Simulation summary

Formula, Symmetry, Case, Functional, Computed direct band gap [eV]
ordered ZrBr1.5Cl2.5, P1, biaxially strained by +2% in the (001) plane, PBE+D3(BJ), 3.104